compound & space group & case & theory & result \\
\hline
B2 CoAl & Pm$\bar{3}$m & (100)-oriented surface, half a plane of Al termination above Co & DFT-r2SCAN & vertical relaxation of surface aluminum (negative towards the centre of the slab) -0.11 Å \\
Y2IrGe2 & C2/m & (010) surface, ending in Y2IrGe2 over Y2IrGe2 & DFT-r2SCAN & vertical relaxation of surface iridium (negative towards the centre of the slab) -0.13 Å \\
FeCoP & Pnma & (001) surface, ending in Fe over P & DFT-r2SCAN & vertical relaxation of surface iron (negative towards the centre of the slab) -0.06 Å \\
double perovskite Ba$_2$YSbO$_6$ & - & (110)-oriented surface, 2 O termination above Ba$_2$YSbO$_2$ & DFT-r2SCAN & vertical relaxation of surface oxygen (negative towards the centre of the slab) -0.19 Å \\
Ba$_2$Gd(BO$_3$)$_2$Cl & P2$_1$/m & (100)-oriented surface, O termination above Ba & DFT-r2SCAN & vertical relaxation of surface oxygen (negative towards the centre of the slab) -0.13 Å \\
LiCu2Si & Fm-3m & (110) surface, ending in LiCu2Si over LiCu2Si & DFT-r2SCAN & vertical relaxation of surface lithium (negative towards the centre of the slab) 0.39 Å; vertical relaxation of surface silicon (negative towards the centre of the slab) 0.00 Å; vertical relaxation of surface copper (negative towards the centre of the slab) -0.18 Å \\
Zn5Te4Se & P3m1 & (11-20) surface, ending in Zn5Te4Se over Zn5Te4Se & r²SCAN+rVV10 & vertical relaxation of surface selenium (negative towards the centre of the slab) -0.29 Å \\
La$_3$SbN$_2$ & Pmmn & (011)-oriented surface, Sb termination above 2 La & DFT-r2SCAN & vertical relaxation of surface antimony (negative towards the centre of the slab) -0.34 Å \\